Task: estimate the r²SCAN result for a N-on-S substitution in Ga1 P1 S1 Zn1 in R3m (1 in 7).
Answer: substitution energy 2.73 eV

Task: estimate the PBEsol result for Be1 S2 in Cccm (under +4.5% of biaxial strain in the (001) plane) (remark: doubtful).
Answer: lattice constant c 5.926 Å

Task: estimate the HSE06 result for Al3 B3 Ga1 In1 N8 in Pm.
Answer: calculated band gap 3.62 eV

Q: What does PBEsol give for the (001) surface of C54 TiSi$_2$ (4.3 Å film)?
A: The mean distance to the nearest neighbour is 2.477 Å, the distance between the film's outermost nuclei is 2.213 Å and the shortest distance between two atoms is 2.449 Å.

Task: estimate the WC result for the (100) surface of B19 WIr in Pmma (8.9 Å film).
Answer: density of states within about 0.2 eV of the Fermi level 0.798 states/eV per atom

Task: estimate the PET-OMat-S (machine-learned potential) result for Nb1 O8 Sn1 V2 in Immm.
Answer: bulk modulus 179 GPa

Q: What does PBEsol give for the (11$\bar{2}$0) surface of Co2 Ni2 Pt1 in R3m (7.7 Å film)?
A: The work function is 4.79 eV.

Task: estimate the PW91 result for a neutral O vacancy defect (site 5 of 5) in Hf1 O5 W1 in Pm (28-atom cell) (remark: doubtful: the average over energy may be far from the value at the Fermi level itself, and can even change the other way).
Answer: density of states within about 0.4 eV of the Fermi level 0.132 states/eV per atom